tetragonal CaCu<sub>2</sub>Sn<sub>2</sub> (P4/nmm) was studied in revTPSS, where its N(E) within ~0.2 eV of E<sub>F</sub> equals 0.407 states/eV per atom.